Pt5TlP (space group P4/mmm, No. 123); DFT (r2SCAN); magnetic moment 0.00 μB/atom
TiC on nitride planes Al·Al·Al·Al·Al·Al·Al·Al·Al·Al·Al·Al·Al on GaN at −2.4% strain, In in channel plane 3; DFT (PBEsol) (remark: planes in order from the GaN); sheet density 16.6 10¹²/cm²; mean barrier height 2.35 eV; least buckling of a nitride plane 0.60 Å; depth of the electron gas 5.78 Å; subband splitting 1.17 eV
3R-CuAlO2; r2SCAN+rVV10; formation energy -2.33 eV/atom
C–Si in Al12Ga24N36; HSE06 configuration-coordinate curves (equal parabolas), with PBE+U band edges corrected to HSE06; barrier to hole capture 0.0131 eV